Calculated properties

CsF6KPb (space group P3m1) was studied in r²SCAN, where its max. Γ phonon freq. (computed cell) equals 506.7 1/cm.

Li2NaP2Sc (space group P-3m1) was studied in HSEsol, where its max. Γ phonon freq. (computed cell) equals 502.8 1/cm.

NiPt4 (space group C2/m) was studied in EAM (force field), where its max. Γ phonon freq. (computed cell) equals 241.1 1/cm.

Cl6Cs3In (space group R-3) was studied in HSE, where its max. Γ phonon freq. (computed cell) equals 269.4 1/cm.

Within HSEsol, ordered PbSe0.75Te0.25 (space group C2/m) is found to have a max. Γ phonon freq. (computed cell) of 138.0 1/cm.

Within BEEF-vdW, NiC2N2SeS (space group Cm) is found to have a max. Γ phonon freq. (computed cell) of 2156 1/cm and a largest local magnetic moment (spin contribution) of 1.315 μB.

Al2MnTe4 (space group I-42m) (+1.12% shear strain between [001] and [110]) was studied in PET-OMat-S (machine-learned potential), where its max. Γ phonon freq. (computed cell) equals 355.0 1/cm, its E_strain equals 0.212 meV atom⁻¹ and its tangential stress equals 0.193 GPa.

MgVO2 (space group C2/m) (+1% uniaxial strain along [100]) was studied in r²SCAN, where its max. Γ phonon freq. (computed cell) equals 569.0 1/cm, its largest local magnetic moment (spin contribution) equals 2.291 μB, its E_strain equals 0.775 meV atom⁻¹ and its uniaxial stress (tension positive) equals 2.577 GPa.

Within r²SCAN, Mg2MoO8Sc2W (space group C2/m) (remark: not the ground state; doubtful: the cells may be in different spin or electronic states, so their differences needn't come from the stated change) is found to have a max. Γ phonon freq. (computed cell) of 656.3 1/cm.

BiK4Pb2Sb3 (space group Cm) was studied in r²SCAN, where its max. Γ phonon freq. (computed cell) equals 149.1 1/cm and its excess enthalpy over a mechanical mixture of Ibam K2PbSb2 and Ibam K2PbBi2 equals 0.522 meV atom⁻¹.

Br2IK2Na (space group Immm) was studied in HSE, where its max. Γ phonon freq. (computed cell) equals 126.8 1/cm and its excess enthalpy over a mechanical mixture of Immm K2NaI3 and Immm K2NaBr3 equals 7.948 meV atom⁻¹.

Bi4TeSO12 (space group C222) was studied in r²SCAN+D3(BJ)-ATM, where its max. Γ phonon freq. (computed cell) equals 1052 1/cm.

Within PET-OMat-S (machine-learned potential), Ga3NiRu2 (space group P4/mmm) is found to have a max. Γ phonon freq. (computed cell) of 244.0 1/cm.

Mg2ZrTi3O10 (space group Cm) was studied in HSE, where its max. Γ phonon freq. (computed cell) equals 790.4 1/cm and its excess enthalpy over a mechanical mixture of Cmcm MgTi2O5 and Cmcm MgZr2O5 equals 16.67 meV atom⁻¹.

B3PN2 (space group Cmcm) was studied in rVV10, where its max. Γ phonon freq. (computed cell) equals 1177 1/cm.

cubic germanium(II) telluride (space group Fm-3m) was studied in rVV10, where its max. Γ phonon freq. (computed cell) equals 77.40 1/cm.

SiGeO4 (space group Cc) was studied in GGA-PBEsol, where its max. Γ phonon freq. (computed cell) equals 1083 1/cm and its excess enthalpy over a mechanical mixture of Ama2 GeO2 and Ama2 SiO2 equals 12.44 meV atom⁻¹.

As2Hg3P3Sb (space group Cm) was studied in rVV10, where its max. Γ phonon freq. (computed cell) equals 379.5 1/cm and its excess enthalpy over a mechanical mixture of R3m HgAsP and R3m HgSbP equals 2.575 meV atom⁻¹.

Within GGA-PBEsol, F3TlV (space group Pm-3m) (remark: doubtful: two programs disagree under PBEsol) is found to have a max. Γ phonon freq. (computed cell) of 482.8 1/cm.

Within rev-vdW-DF2, ZrS2 (zirconium disulphide) (space group P63mc) is found to have a max. Γ phonon freq. (computed cell) of 341.4 1/cm.

Within MACE-MPA-0 (machine-learned potential), MnFeNi4 (space group Pmmm) is found to have a max. Γ phonon freq. (computed cell) of 265.0 1/cm.

Ag4K3RbSe4 (space group I4mm) was studied in r²SCAN, where its max. Γ phonon freq. (computed cell) equals 149.9 1/cm and its excess enthalpy over a mechanical mixture of P4/nmm KAgSe and P4/nmm RbAgSe equals 2.295 meV atom⁻¹.

Within r²SCAN+D3(BJ)-ATM, NaLiTiF6 (space group P312) is found to have a max. Γ phonon freq. (computed cell) of 606.9 1/cm and an excess enthalpy over a mechanical mixture of P-31m Li2TiF6 and P-31m Na2TiF6 of 15.47 meV atom⁻¹.

Within PET-OMat-S (machine-learned potential), CoIrSc8 (space group P-1) is found to have a max. Γ phonon freq. (computed cell) of 252.9 1/cm and an excess enthalpy over a mechanical mixture of I4/m Sc4Co and I4/m Sc4Ir of 0.879 meV atom⁻¹.